V_Si near the interface of 4H-SiC with SiO2 on both polar c-plane faces, depth 3.2 Å in 4H-SiC from interface 1, Si-face (0001) 4H-SiC/SiO2, 4-fold C-coordinated site by HSE06 (remark: one site in one model; the defect moves or rebonds away from this site; this method missed its lab check) → defect effective U parameter centered on charge state +1 1.14 eV, defect effective U parameter centered on charge state 0 -0.84 eV, defect effective U parameter centered on charge state -1 0.67 eV
low-density amorphous InGaZnO4 (5.53 g/cm³) containing one interstitial O2 molecule, site bordering a void, geometry at charge 0: spin-triplet O2, both O atoms without metal bonds by HSE06 (remark: a learned potential made the glass; not checked against measurements, and a related check on crystals missed; one site in one model; includes a lasting rearrangement of the glass) → U_eff -0.17 eV
missing Si atom near the interface of SiO2 with Si(001) (model 3), Si side of interface 2, 8.8 Å in, site bound to 4 Si by TASK (remark: one site in one model; a nearby site is lower; a lower state of another sort isn't counted; the defect moves or rebonds away from this site; the carrier is trapped on other atoms nearby; the same calculation in HSE06 missed its lab check) → defect effective U parameter centered on charge state -1 0.39 eV
interstitial O in amorphous In-Ga oxide (In:Ga = 1:5), at a site where it rests at charge 0 as a peroxide ion, with O bonded to Ga at 1.94 Å, Ga at 1.95 Å, and O bonded to Ga at 1.94 Å by HSE06 (relaxed in HSE06) (remark: a learned potential made the glass; not checked against measurements, and a related check on crystals missed; one site in one model; includes a lasting rearrangement of the glass) → U_eff -0.97 eV